Calculated properties

Compound, Space group, System, Functional, Remark, Result, experimental value
Ag2O, Fd-3m, -, DD-r2SCANH, -, computed smallest direct gap 3.969 eV, Ag2O (Pn-3m): band gap 1.35 eV (approximate)
trigonal InGaPSb, P3m1, -, DFT (r2SCAN), -, density of states within about 0.2 eV of the Fermi level 0.111 states/eV per atom, -
rock-salt SrO, Fm-3m, +3% biaxial strain in the (110) plane, TASK, -, computed band gap 4.92 eV, unstrained SrO (Fm-3m): band gap 5.77 eV
TlErS2, P63/mmc, -, DFT (PBEsol), -, density of states within about 0.2 eV of the Fermi level 1.532 states/eV per atom; spin polarisation near the Fermi level -93.66 %; largest spin moment on one atom 2.708 μB, -
tetragonal B₂AsN, P-4m2, -, DFT (r2SCAN), -, hole mass (harmonic mean over directions) 0.296 m_e; shear modulus (Hill average) 170.0 GPa; Young's modulus (Hill average) 404.0 GPa; elastic constant C11 468.5 GPa; elastic constant C12 65.79 GPa, -
rhombohedral MgB₂GeO₆, R-3, -, DFT-LDA, -, formation energy -2.63 eV/atom, -
monoclinic HfRh₂Al₅, Cm, -, DFT (r2SCAN), -, density of states within about 0.2 eV of the Fermi level 0.442 states/eV per atom, -
hexagonal SiW₂AlC₂, P6₃/mmc, -, SevenNet-l3i5 (machine-learned potential), -, volume 11.8 Å³/atom, -
tetragonal Pb₂Lu₂O₅, P4/mmm, -, MACE-MPA-0 (machine-learned potential), doubtful: the cell is unstable against strain in DFT, elastic constant C11 67.31 GPa; elastic constant C12 231.0 GPa; elastic constant C13 67.39 GPa; elastic constant C33 113.5 GPa; elastic constant C44 20.29 GPa, -
tetragonal Ba₂CaSn₂O₇, I4/mmm, at 10 GPa, hybrid DFT (HSE06), -, computed smallest direct gap 5.235 eV, -
rhombohedral IrNiGe₂Si₂, R-3m, -, DFT (r2SCAN), -, density of states within about 0.2 eV of the Fermi level 0.275 states/eV per atom, -
monoclinic WAlO₄, C2/m, -, hybrid DFT (HSE06), -, computed band gap 2.36 eV, -